Q: What does DFT-r2SCAN give for Cr2RhC (R3m)?
A: The reflectance (λ = 450 nm) is 63 %, the reflectance (λ = 550 nm) is 66 %, the reflectance (λ = 633 nm) is 68 % and the reflectance (λ = 650 nm) is 68 %.

Q: What does DFT-r2SCAN give for LaNiN (P42/mmc)?
A: The reflectance (λ = 450 nm) is 42 %, the reflectance (λ = 550 nm) is 45 %, the reflectance (λ = 633 nm) is 48 % and the reflectance (λ = 650 nm) is 48 %.